Simulation summary

| compound | space group | method | electronic DOS in a window of about ±0.2 eV centered on the Fermi energy [states/eV per atom] |
|---|---|---|---|
| rhombohedral In3O2 | No. 166 | DFT-PBEsol | 0.355 |